1. UCoAl (P-62m), (10-10) surface, 16.7 Å film: PBEsol surface energy σ 2.06 J/m^2
2. (10-10)-oriented Pd7Rh2 surface (P-31m), slab thickness = 16.3 Å: PET-MAD-S 1.6 (machine-learned potential) surface energy σ 2.06 J/m^2
3. (110)-oriented Sb6S2Te7 surface (C2/m), slab thickness = 8.2 Å: PBEsol surface energy σ 0.31 J/m^2
4. (110)-oriented AgPdSc2 surface (P4/mmm), slab thickness = 7.0 Å: vdW-DF3-opt2 (remark: doubtful: it includes the strain energy of another functional's geometry) surface energy σ 1.34 J/m^2
5. (100)-oriented AgNa2AsS4 surface (I-4), slab thickness = 10.5 Å: LDA (remark: doubtful: it includes the strain energy of another functional's geometry) surface energy σ 0.25 J/m^2
6. (001)-oriented Sn3Sb2As surface (I4/mmm), slab thickness = 17.9 Å: r2SCAN surface energy σ 0.28 J/m^2
7. (001)-oriented Al2Pd8Hf surface (Immm), slab thickness = 6.1 Å: PBEsol surface energy σ 1.79 J/m^2
8. (100)-oriented Zn3LaSi surface (I4mm), slab thickness = 4.2 Å: MACE-MPA-0 (machine-learned potential) surface energy σ 1.04 J/m^2